{"formula": "CeIrGe3", "sg": "I4mm", "case": "Si substituting for Ge (4-fold site), 1 in 15", "xc": "DFT-PBEsol", "total spin magnetic moment of the cell [μ_B]": 2.443, "largest atomic spin magnetic moment [μ_B]": 0.461}
{"formula": "WPdNi2Ge2", "sg": "P4mm, no. 99", "case": "neutral germanium antisite on the palladium site, periodic cell with 24 atoms", "xc": "DFT-PBEsol", "average DOS within approximately ±0.4 eV of the Fermi level [states/eV per atom]": 0.607}
{"formula": "Ba2Sr2N2FBr", "sg": "P2/m", "xc": "hybrid DFT (HSE06)", "heat of formation [eV per atom]": -1.6}
{"formula": "CrPt2Al", "sg": "P4/mmm, no. 123", "case": "neutral aluminum antisite on the chromium site, periodic cell with 32 atoms", "xc": "DFT (LDA)", "average DOS within approximately ±0.4 eV of the Fermi level [states/eV per atom]": 0.602, "spin polarization ratio near the Fermi energy [%]": 40.17, "total spin magnetic moment of the cell [μ_B]": 25.28, "largest atomic spin magnetic moment [μ_B]": 3.108}
{"formula": "TiPtCu4", "sg": "F-43m", "xc": "hybrid DFT (HSE06)", "compression modulus [GPa]": 173}
{"formula": "Pd8InGa2(001)", "sg": "Immm, no. 71", "case": "film thickness 12.1 Å", "xc": "DFT-PBEsol", "E_surf [J m-2]": 1.7}
{"formula": "Mg2IrInO6", "sg": "R3, no. 146", "case": "neutral indium antisite on the iridium site, periodic cell with 40 atoms", "xc": "DFT-PBEsol", "remark": "not the ground state", "total spin magnetic moment of the cell [μ_B]": 8, "largest atomic spin magnetic moment [μ_B]": 1.096}
{"formula": "NaAg3TiTe4", "sg": "P-43m", "case": "Mn substituting for Ag, 1 in 12", "xc": "DFT (r2SCAN)", "energy of substitution [eV]": -0.2}